OsSi [Pm-3m], vacant silicon site by RPBE + dilute-defect thermodynamics with r2SCAN vibrations (remark: the same calculation in r2SCAN missed its lab check on diffusion in compounds; uses lower magnetic states in which it wasn't relaxed) => log10 ceq (per lattice site) at 400 °C, stoichiometric composition -7.1, base-10 logarithm of the equilibrium number of defects per lattice site at 400 °C in off-stoichiometric material with 0.2 at.% excess osmium -2.4, base-10 logarithm of the equilibrium number of defects per lattice site at 400 °C in off-stoichiometric material with 0.2 at.% excess silicon -11.7
α-quartz SiO2 [P3221], Cu on Si's site, with the pure elements as reservoirs by HSE06 (remark: not checked against measurements) => ΔHf (EF = E_VBM + Eg/2) 9.55 eV, energetically most favorable charge state, Fermi level halfway between VBM and CBM -1 e, ΔEf(q = +1) with the Fermi energy at the VBM 10.89 eV, ΔEf(q = 0) with the Fermi energy at the VBM 11.54 eV, ΔEf(q = -1) with the Fermi energy at the VBM 13.46 eV, ΔEf(q = -2) with the Fermi energy at the VBM 17.77 eV
bare (110) face of RuAl, surface Ru atom (bonded to 6 Al and 4 Ru, and to C and Ga of the adsorbate; 0.2 Å above the adsorbate-free surface's top heavy atom) beside reacted GaMe3 (split into CH3Ga (on Ru), CH3 (on Ru) and CH3 (on Al and Ru)), at a coverage of 1.00/nm² by r2SCAN+rVV10 (remark: other products may be lower) => shortest Ru–Al bond 2.56 Å, Ru-Al bond length (max) 2.76 Å, shortest Ru–Ru bond length 2.82 Å, largest bond length d(Ru–Ru) 3.15 Å, r(Ru_surf–C_ads) 2.21 Å, r(Ru_surf–Ga_ads) 2.47 Å
adsorbed NH3 layer on the Si-terminated (210) surface of TiSi (lattice constants b < c < a), simulation cell of 0.97 nm² in the surface plane by rev-vdW-DF2 (remark: not checked against measurements) => mean adsorption energy (per adsorbate, negative for favorable adsorption) at a surface density of 1.0 nm⁻² -1.20 eV, mean adsorption energy (per adsorbate, negative for favorable adsorption) at a surface density of 2.1 nm⁻² -1.13 eV, mean adsorption energy (per adsorbate, negative for favorable adsorption) at a surface density of 3.1 nm⁻² -1.06 eV, mean adsorption energy (per adsorbate, negative for favorable adsorption) at a surface density of 4.1 nm⁻² -1.01 eV, mean adsorption energy (per adsorbate, negative for favorable adsorption) at a surface density of 5.1 nm⁻² -0.83 eV, mean adsorption energy (per adsorbate, negative for favorable adsorption) at a surface density of 6.2 nm⁻² -0.71 eV
SrPdSn3 [I4mm], r2SCAN lattice parameters and atomic positions by HSE06 + Boltzmann transport with a constant mean free path (remark: the same calculation in r2SCAN missed its lab check; a component's sign depends on the scattering that is assumed) => ordinary RH (B ∥ a, B → 0, 295 K) -1.15 ×10⁻¹⁰ m³/C, initial slope dρ_H/dB of the ordinary Hall resistivity at 295 K for B ∥ c (negative if electron-like) 4.70 ×10⁻¹⁰ m³/C, orientationally averaged weak-field ordinary Hall coefficient at 295 K 0.798 ×10⁻¹⁰ m³/C
HfCl4 on an otherwise clean Ru(0001) surface, undissociated, 0.99 molecules/nm² by RPA@PBEsol//r2SCAN+rVV10 (remark: not checked against measurements) => binding energy to the surface (negative if bound) -2.38 eV
wurtzite GaN [P63mc], vacancy of Ga next to interstitial F, charge -1, spin 1/2, about C1 symmetry, nucleus: N with 3 Ga at 1.91 to 1.93 Å, with the most spin by DD-PBE0 on HSE06 geometries => isotropic hyperfine parameter A_iso of ¹⁴N 33.7 MHz, ¹⁴N anisotropic hyperfine constant b (A∥ = a + 2b) 38.3 MHz, ¹⁴N quadrupole coupling constant e²qQ/h 3.86 MHz, net unpaired spin inside the atomic Voronoi polyhedron 0.819 electrons
an isolated pair of neutral Ar and Lu atoms, lowest electronic state found, relative to the separate atoms by scalar-relativistic CCSD(T) (remark: not checked against measurements) => pair interaction energy at an interatomic distance of 1 Å 139.1 eV, pair interaction energy at an interatomic distance of 1.1 Å 93.15 eV, pair interaction energy at an interatomic distance of 1.2 Å 63.50 eV, pair interaction energy at an interatomic distance of 1.3 Å 43.89 eV, pair interaction energy at an interatomic distance of 1.4 Å 30.73 eV, pair interaction energy at an interatomic distance of 1.5 Å 21.59 eV
reduced-density amorphous InGaZnO4 (ρ = 4.75 g cm⁻³), In atom (neighbours O at 2.06, 2.18, 2.25 and 2.32 Å; H at 1.72 Å; nearest metal Zn at 3.11 Å; 1.72 Å from the defect) at interstitial H (charge -1; as H on metal; nearest metals In at 1.7 Å, Zn at 3.2 Å, Ga at 3.4 Å, Ga at 3.7 Å and Zn at 3.8 Å) by r2SCAN (remark: not checked against measurements; a learned potential made the glass; usually not the lowest form at this charge; without the cell's charged background, about 0.2 eV higher per unit of positive charge; with the core hole its sign may differ) => initial-state indium 1s core-electron binding energy minus its mean value in the film without defects -0.36 eV, initial-state In 1s core-level binding energy shift relative to the same atom in the defect-free structure -0.46 eV
In-Ga-Zn oxide (amorphous, 1:3:2 metal atomic ratio), O atom (neighbours Ga at 1.86 Å (which has 4 O), Ga at 1.88 Å (4 O), Ga at 2.20 Å (4 O); 2.91 Å from the defect) at an O vacancy holding one H (charge +1; as H on metal; the missing O was bonded to 1 In, 1 Ga and 1 Zn; nearest metals Zn at 1.7 Å, Ga at 2.0 Å, In at 2.6 Å, Ga at 3.1 Å and Ga at 3.2 Å) by HSE06 ΔSCF on r2SCAN geometries (remark: not checked against measurements; a learned potential made the glass; without the cell's charged background, about 0.2 eV higher per unit of positive charge) => O 1s core-level binding energy shift relative to the O average in the defect-free film 0.20 eV
NbAl3 [I4/mmm], one O atom captured by the Al monovacancy, lowest-energy Al site, O coordinated by 4 Al and 1 Nb, vacancy formation energy included, O referenced to O2 gas and Al to the pure element by r2SCAN (remark: not checked against measurements) => solution energy without ZPE correction 0.26 eV, ZPE-corrected solution energy 0.29 eV
BuSH adsorbed on 4H-SiC(0001), with one OH on each top Si atom, undissociated, 1.02 molecules/nm² by RPBE-D3//r2SCAN+rVV10 (remark: not checked against measurements; an idealized termination) => binding energy to the surface (negative if bound) -0.51 eV